First-principles data

According to DFT-PBE, a Cl-for-O substitution (Cl(O)) (2-fold site) in orthorhombic Li2Si2O5 [Ccc2, #37] (1/20 substitution) has a net spin moment of the cell of 1 μB and a largest spin moment on one atom of 0.486 μB.

At the WC level, a (10-10)-oriented surface of trigonal HfZr2N3 [P-3m1, #164] (11.1 Å thick layer) (remark: doubtful: it includes the strain energy of another functional's geometry) shows a surface energy of 2.88 J/m2.

According to rSCAN, the neutral N self-interstitial (N(i)) in rock salt ZrN (supercell size: 32 atoms, chemical potential limit: Zr-rich) (remark: doubtful: it includes the strain energy of another functional's geometry) has a formation energy of 6.61 eV.

At the r2SCAN+D3(BJ) level, an ultrathin sheet of monoclinic Sn2SSe3 [Pc, #7] (1-layer slab) (remark: doubtful) shows an electron affinity of 5.14 eV.

According to DFT-PBEsol, the (11-20) surface of IrCu [P-6m2] (4.0 Å film) has a surface energy of 2.57 J/m2.

At the DFT-PBEsol level, trigonal RuRh2 [P-3m1, #164] shows a lattice constant a of 2.666 Å, a lattice constant c of 6.550 Å, a density of 12.64 g/cm³, a mean distance to the nearest neighbour of 2.646 Å and a mean distance from Rh to its 12 nearest neighbours of 2.675 Å.

At the LDA (VWN) level, the (110) surface of B2 MnPd [Pm-3m] (17.4 Å film) (remark: not the ground state; doubtful: it includes the strain energy of another functional's geometry) shows a surface energy of 1.72 J/m2.

According to RPBE, a (10-10)-oriented surface of trigonal Co2AlPb2 [P-3m1, #164] (10.4 Å thick layer) has a work function of 3.43 eV.

According to PET-OMat-S (machine-learned potential), orthorhombic In3Sn [Cmmm, #65] (remark: doubtful: it relaxed to a cell whose proportions differ from the given one's by over 8%) has a volume of 27.8 Å³/atom.

At the DFT-PBEsol level, the (110) surface of orthorhombic tridymite (SiO2) [C2221] (13.1 Å film) shows a surface energy of 1.86 J/m2. Measurements on SiO2 (amorphous) find a mean surface energy of 0.259 J/m² (296 K, surface in air, HF solution calorimetry).

At the PET-OMat-S (machine-learned potential) level, an In-for-Ge substitution (In(Ge)) (site 2 of 2) in monoclinic Ge2Sb2Te5 [Cm, #8] (1/8 substitution) shows a substitution energy of -0.34 eV.

At the DFT-r2SCAN level, the (110) surface of LaCu2In [Fm-3m] (7.2 Å film) shows a work function of 3.20 eV.

According to RPBE+D3, wurtzite AlAs [P63mc] (remark: doubtful: it includes the strain energy of another functional's geometry) has a formation energy of -0.48 eV/atom. In experiments on AlAs (F-43m), the formation enthalpy is -27.8 kcal/mol, or -0.603 eV/atom (298 K).

According to PBE+D3(BJ), orthorhombic In2SeS [Pmn21, #31] (remark: doubtful: it includes the strain energy of another functional's geometry) has a formation energy of -0.53 eV/atom.

At the DFT-PBEsol level, a (100)-oriented surface of monoclinic AlPb [C2/m, #12] (21.1 Å thick layer) shows a surface energy of 0.52 J/m2.

At the MACE-MPA-0 (machine-learned potential) level, tetragonal HfZrNb2O8 [I-42m, #121] shows a formation energy of -3.00 eV/atom.